ZnSiPAs (space group I212121), Bi substituting for P, 1 in 8 by r²SCAN+rVV10 → substitution energy E_sub 1.8 eV
Rh₆CoPt₂, (100) film, about 11 Å thick (on the ordered crystal's own axes), with Ru for the outermost Rh by GGA-PBEsol → total magnetic moment per atom 0.4 μB per atom
trigonal Nb₂TiSiC₄ (space group P3m1, No. 156) by r²SCAN → cell parameter a 3.334 Å, unit-cell parameter c 10.74 Å
tetragonal BaIn₄Bi₂(100) (space group P4₂/mnm, No. 136), 9.1 Å film by GGA-PBEsol → work function φ 3.9 eV
cubic Y₄PtGa₁₂ (space group Im3̄m, No. 229), tin at the gallium position (12-fold site), 1 in 24 by HSE (remark: doubtful) → average DOS within approximately ±0.4 eV of the Fermi level 0.249 states/eV per atom
tetragonal FeCo₄Al₅ (space group P4/mmm, No. 123) by DFT-LDA → average DOS within approximately ±0.2 eV of the Fermi level 0.532 states/eV per atom, largest local spin magnetic moment μ_spin 0.068 Bohr magnetons
cubic CuNiP (space group F4̄3m, No. 216), zinc at the nickel position, 1 in 8 by HSE (remark: doubtful: it includes the strain energy of another functional's geometry) → substitution energy E_sub 0.3 eV
trigonal WMoCrC₃ (space group P3m1, No. 156) by r²SCAN+rVV10 → formation enthalpy -0.1 eV/atom
monoclinic CaTlI₃ (space group P2₁/m, No. 11), sheet, 3 layers by vdW-DF-cx → electron affinity χ 2.6 eV
Y3Ta6ON11 (space group Cm), middle pair by r²SCAN (remark: doubtful: the reference from which the result counts may be unsound) → pair interaction energy E_int (negative values indicate attraction) 0.022 eV
tetragonal ThPt₂B₂C (space group I4/mmm, No. 139) by r²SCAN+SOC → theoretical energy gap 0.0 eV [experiment: band gap 0 eV (LuNi2B2C type, a metal, no gap)]
B20 PtAl (space group P2₁3, No. 198), copper at the platinum position, 1 in 16 by HSE → average DOS within approximately ±0.4 eV of the Fermi level 0.089 states/eV per atom
fergusonite yttrium niobate, phosphorus at the oxygen position (3-fold site), 1 in 16 by r²SCAN → total spin magnetic moment of the cell 1 Bohr magnetons, largest local spin magnetic moment μ_spin 0.425 Bohr magnetons
orthorhombic SrMgInAl₂ (space group Imm2, No. 44), neutral magnesium on the aluminum site (8-fold site), 25-atom cell, from the pure elements by r²SCAN+D3(BJ) → formation energy E_f 0.2 eV
tetragonal InB₄PSb₄ (space group I4̄, No. 82), neutral antimony-site vacancy, 30-atom cell by N12 → theoretical maximum gap around the Fermi energy 0.314 eV, theoretical HOMO-LUMO gap 0.000 eV
tetragonal SrScPt₂Zn(100) (space group I4̄m2, No. 119), 10.4 Å film by HSE → average DOS within approximately ±0.2 eV of the Fermi level 0.321 states/eV per atom